Computed values

DFT-PBE predicts that Ag3In2BiO6 [C2/m] (remark: doubtful) has an average electron effective mass of 0.96 m_e. DFT (LDA) gives ordered In2Sn0.5Ge0.5SiO7 [Cm] an average electron effective mass of 0.29 m_e. DFT (LDA) predicts that Sr2Br2ClI [P3m1] has an average electron effective mass of 0.41 m_e. DFT-PBEsol predicts that ordered Cd0.5Zn0.5Sn0.25Ge0.75O3 [R3] has an average electron effective mass of 0.20 m_e. SCAN predicts that a sheet of GaTeCl [Pnnm] (2 layers) has an average electron effective mass of 0.30 m_e. DFT-PBEsol predicts that Ti2GeO6 [C2] (remark: doubtful) has an average electron effective mass of 1.83 m_e. PBE+D3 predicts that a two-dimensional crystal of AuBr [P4_2/ncm] (1 monolayer) (remark: doubtful) has an average electron effective mass of 3.66 m_e. DFT-PBEsol gives ordered MgGa1.5Al0.5O4 [R-3m] an average electron effective mass of 0.30 m_e. PBE+D3(BJ) predicts that ordered GaTe0.5Se0.5 [P3m1] has an average electron effective mass of 0.09 m_e. PBEsol+D3(BJ) predicts that AlInGa4As6 [Cm] has an average electron effective mass of 0.03 m_e. DFT-PBE predicts that Ga2ScAlSe6 [R3] has an average electron effective mass of 0.13 m_e. SCAN predicts that Ga4Sc3AlP8 [Fmm2] has an average electron effective mass of 0.67 m_e.